Computed values

transition-state theory on rev-vdW-DF2//r2SCAN+rVV10 predicts that the reaction O-H* + WF6 → O-WF5* + HF at a full inhibitor layer of acetic acid (bound by AcOH + OH* → C2H3O2* + H2O; 3.4 per nm²) on a-SiO$_2$ (4.1 OH/nm²) (10 Pa gas pressure, 1.45 nm² cell) (remark: not checked against measurements; one patch of a glass that a learned potential made; the slab has a lower form; with estimated vibrations) has a log10 of the net turnover frequency in s⁻¹ at 250 °C, neglecting competing reactions of -17.0, a log10 of the net turnover frequency in s⁻¹ at 400 °C, neglecting competing reactions of -13.4 and a log10 of the net turnover frequency in s⁻¹ at 550 °C, neglecting competing reactions of -11.1. GGA-PBEsol predicts that monoclinic P21/c ZrO$_2$ doped with 6.25% Ge on the cation sites (epitaxial constraint: polar phase (001), biaxial strain -2%, orientation of lowest energy for this phase, 1 SQS, Zr$_{30}$Ge$_2$O$_{64}$) (remark: not checked against measurements) has a relative energy (polar Pca2_1 film = 0) of -44.5 meV per formula unit. r2SCAN+rVV10 gives the reaction N-H* + Ru(tmm)(CO)3 → N-Ru(CO)3(tmm·H)* (Ru(tmm)(CO)3 = tricarbonyl(trimethylenemethane)ruthenium) at a full inhibitor layer of trichloro(propyl)silane (bound by Si(nPr)Cl3 + H* → SiC3H7Cl2* + HCl; 2.6 per nm²) on amorphous Si$_3$N$_4$ surface with 4.3 NH$_2$ nm⁻² and 4.3 NH nm⁻² (lateral cell area: 1.16 nm²) (remark: not checked against measurements; a higher saddle may lie on the way; from a constrained structure, not a true saddle; its edge-sharing tetrahedra may be unusually reactive; one patch of a glass that a learned potential made; the slab has a lower form) an apparent activation energy relative to the separated reactants of 2.24 eV, an activation barrier from the adsorbed state of 2.86 eV and a change in transition-state energy due to the inhibitor (inhibited − uninhibited, most favorable site on each) of 1.86 eV. r2SCAN molecular dynamics predicts that the recoil ejection of SiF3 from the surface of HF-modified H-Si(111) (originally one H on each top Si, 3.5 HF/nm² added) (outward momentum normal to the surface imparted to the entire SiF$_3$ moiety, attached via 1 Si–Si bond with its Si lying 0.93 Å beneath the topmost atom, 1.15 nm² simulation cell, 0 K) (remark: this method missed its lab check on differences between elements' cohesive energies; the threshold for a recoil of one of its atoms alone could be quite different) has a critical recoil energy of 4.48 eV and a threshold recoil energy as a multiple of the removal energy without relaxation of 1.41. r²SCAN gives one added water molecule (whole or as two hydroxyls) in amorphous In-Ga oxide (In:Ga = 1:5) (at a site beside a void where it rests at charge 0 as two hydroxyls, with O bonded to Ga at 1.85 Å, Ga at 2.17 Å, and O bonded to Ga at 1.87 Å, Ga at 1.94 Å) (remark: a learned potential made the glass; not checked against measurements, and a related check on crystals missed; one site in one model) an energy of two hydroxyls relative to the intact molecule of -0.14 eV. HSE06 on r2SCAN geometries predicts that an O atom (bonded to 2 In and 2 Ga at 1.94 to 2.42 Å) in amorphous In-Ga oxide (In:Ga = 1:1) (defect-free, quenched sample 1) (remark: such values missed their lab check; a learned potential made the glass) has a C_Q(¹⁷O) of 3.05 MHz. ωB97M-V//ωB97X-D3(BJ) predicts that the Cl⁻ + Al(NiPr2)⁺ ion-pair channel of gas-phase AlCl(NiPr2) under electron impact (remark: not checked against measurements) has a 0 K thermochemical threshold energy of 7.07 eV. transition-state theory on PBEsol with r2SCAN+rVV10's prefactor predicts that a single W adatom on Ir(1 ML, pseudomorphic)/Ru(0001) (remark: not checked against measurements; the added element's arrangement is assumed) has a single-path hopping rate in the most favourable direction at 25 °C of 5.2 s⁻¹, a single-path hopping rate in the most favourable direction at 100 °C of 1200 s⁻¹, a single-path hopping rate in the most favourable direction at 250 °C of 600000 s⁻¹ and a single-path hopping rate in the most favourable direction at 400 °C of 1.9e+07 s⁻¹. GGA-PBEsol gives Pd at the Ru position in B2 RuAl (space group Pm$\bar{3}$m) (remark: not checked against measurements) a relaxation volume of 0.9 Å³, a slope of the defect formation energy versus biaxial strain in the (001) plane (tensile positive) of -13 meV/% and a dE_f/dε (uniaxial stress ∥ [100], tensile ε > 0) of -4 meV/%. r²SCAN predicts that a Zn atom (bonded to 4 O; 3.94 Å from the defect) at interstitial H (charge -1; as a hydroxyl; nearest metals Zn at 2.5 Å, Ga at 2.7 Å, In at 2.9 Å, Ga at 3.3 Å and Ga at 3.6 Å) in InGaZnO$_4$ (amorphous, low density, 5.24 g/cm³) (remark: such values missed their lab check; a learned potential made the glass; metals trap two of the electrons, and in HSE06 such forms are almost never as stable as charge +1; includes a lasting rearrangement of the glass) has a ⁶⁷Zn quadrupolar coupling constant C_Q of 44.6 MHz and an EFG asymmetry parameter η of 0.34. r2SCAN on r2SCAN+rVV10 geometries gives the reaction Si-O + H2O → Si-OH + H-O of one molecule with one Si-O bond in amorphous La$_2$Si$_2$O$_7$ network (for cleavage of one typical Si–O bond of length 1.59 Å, Si center bound to 4 O, departing O bound to 1 Si and 2 La, angles at O of 95° and 119° to the bond) (remark: not checked against measurements; a learned potential made the glass; other bonds change too; the search is unsure in glasses with a metal) an energy of the pre-reaction complex relative to the gas-phase molecule and the bare glass of 0.38 eV. r2SCAN+rVV10 gives the removal of one surface atom as H2O(g) on hydroxylated α-Al$_2$O$_3$(0001) (15.3 nm⁻² bridging OH) with 0.7 nm⁻² adsorbed HCl (lateral cell area of 1.37 nm²) (remark: not checked against measurements; an upper bound) a removal energy of the most easily removed site found, with surface species providing any ligands of 1.40 eV. r2SCAN on r2SCAN+rVV10 geometries predicts that a surface Ni atom (bonded to 6 Al and 3 Ni, and to Ti of the adsorbate; 0.2 Å below the adsorbate-free surface's top heavy atom) beside intact adsorbed TiF4 on bare NiAl(110) (coverage 1.08 per nm²) has a ground-state Bader charge of Ni of -2.08 e and a Bader atomic charge q(Ni) in the core-hole final state, hole charge counted of -1.44 e. GGA-PBEsol predicts that Lu-substituted polar orthorhombic ZrO$_2$ with Lu on 6.25% of cation sites and 1.56% of the O sites vacant to compensate it (coherently strained (001) film, +2% biaxial, disorder represented by one Zr$_{30}$Lu$_2$O$_{63}$ quasirandom cell, single ferroelectric domain, 1-axis long, 3-axis parallel to the fluorite-referenced polarization) (remark: not checked against measurements) has a stiffness tensor element c$_{44}$ of 72 GPa, a stiffness tensor element c$_{55}$ of 59 GPa and a stiffness tensor element c$_{66}$ of 88 GPa. PBEsol on r2SCAN+rVV10 geometries gives the 180° domain wall on (10-10) in wurtzite Ga0.630Sc0.370N (the zigzag inversion boundary IDB*, one random arrangement of 216 sites) (remark: not checked against measurements) a domain wall formation energy per unit area of 177 mJ/m² and a mean E$_b$ for domain wall motion by one step, wall kept flat of 284 mJ/m². ωB97M-V//ωB97X-D3(BJ) predicts that the gas-phase dissociation AsI3⁺ → AsI2 + I⁺ (remark: not checked against measurements) has an energy change on dissociation at 0 K of 3.12 eV. ωB97M-V//ωB97X-D3(BJ) predicts that the gas-phase dissociative ionization e⁻ + Ru(Me-amd)2(CO)2 → Ru(Me-amd)(CO)2⁺ + Me-amd + 2 e⁻ (Me-amd: N,N'-dimethylacetamidinato) (remark: not checked against measurements; a ground state's spin is unsure) has a 0 K thermochemical threshold energy of 10.11 eV. binary-encounter-Bethe (BEB) theory on Hartree-Fock orbitals with an ωB97M-V threshold gives gaseous Se(OH)(OMe) (name: hydroxo(methoxo)selenium) (remark: not checked against measurements) a total ionization cross section at an incident electron energy of 70 eV of 9.57 Å², a total ionization cross section at an incident electron energy of 100 eV of 9.48 Å², a total ionization cross section at an incident electron energy of 200 eV of 7.72 Å², a total ionization cross section at an incident electron energy of 500 eV of 4.63 Å² and a total ionization cross section at an incident electron energy of 1000 eV of 2.83 Å². RPBE//rev-vdW-DF2 gives the reaction NbF5(g) + 2 SiCl4(g) + 13/2 H2(g) → NbSi2(s) + 8 HCl(g) + 5 HF(g) (remark: this method missed its lab check, putting depositions too far uphill) a reaction energy without zero-point or thermal corrections of 8.55 eV, a Gibbs free energy change at 200 °C for gaseous reactants and products each at 1 bar of 6.24 eV, a Gibbs free energy change at 300 °C for gaseous reactants and products each at 1 bar of 5.69 eV and a Gibbs free energy change at 400 °C for gaseous reactants and products each at 1 bar of 5.15 eV. LAK on r2SCAN geometries predicts that an O atom (bonded to 3 Ga at 1.85 to 1.99 Å) (the lower in coupling of 2 such) in amorphous form of Ga$_2$O$_3$ (non-defective cell, melt-quench realization 3) (remark: such values missed their lab check; a learned potential made the glass; the sign means little, as η is near 1) has a C_Q(¹⁷O) of -4.64 MHz. vdW-DF2 predicts that 3-hexyne adsorbed on bare TiN(100) (molecular adsorption, coverage 0.86 nm⁻²) (remark: the same calculation in r2SCAN+rVV10 missed its lab check; a bond of the surface opens) has an adsorption energy, negative when adsorption is favourable of -0.64 eV. transition-state theory with Eckart tunneling on ωB97M-V//ωB97X-D3(BJ) predicts that the gas-phase reaction HfCp2Cl2 + SiH(NH2)3 → HfHCp2Cl + SiCl(NH2)3 (second reactant: a molecular model of a hydride on nitride; surface modeled: silicon nitride) (remark: not checked against measurements) has a log₁₀ of the rate coefficient in cm³ molecule⁻¹ s⁻¹ at 100 °C in the high-pressure limit of -27.8, a log₁₀ of the rate coefficient in cm³ molecule⁻¹ s⁻¹ at 200 °C in the high-pressure limit of -25.4, a log₁₀ of the rate coefficient in cm³ molecule⁻¹ s⁻¹ at 300 °C in the high-pressure limit of -23.8 and a log₁₀ of the rate coefficient in cm³ molecule⁻¹ s⁻¹ at 400 °C in the high-pressure limit of -22.6. PBEsol on rescaled r2SCAN geometries gives F at a vacancy trap on the Si sublattice of Ni$_3$Si (space group Pm$\bar{3}$m) (F coordinated by 12 Ni, vacancy formation energy included, F from HF releasing H$_2$, removed Si referenced to elemental Si) (remark: not checked against measurements; it has a very soft mode at the vacancy, so its vibrations are rough) a solution energy with zero-point vibrational energy (ZPVE) evaluated at the r2SCAN level of 5.81 eV. transition-state theory on r2SCAN+rVV10 predicts that the reaction aniline → NHPh* + H* (by N-H scission) on hydroxylated monoclinic HfO2(-111), with 2.3 terminal OH and 2.3 bridging OH per nm² (1.31 nm² cell, gas at 10 Pa) (remark: this method missed its lab check on sticking probabilities; the adsorbed and transition states count from slightly different forms of the surface; the product can fall back, so it assumes a further step that takes 1 s; the reference surface relaxed to a lower form; the surface rearranged as it relaxed; with estimated vibrations) has a log10 of the net turnover frequency in s⁻¹ at 150 °C, neglecting competing reactions of -7.6, a log10 of the net turnover frequency in s⁻¹ at 250 °C, neglecting competing reactions of -6.0, a log10 of the net turnover frequency in s⁻¹ at 350 °C, neglecting competing reactions of -6.0 and a log10 of the net turnover frequency in s⁻¹ at 450 °C, neglecting competing reactions of -7.0.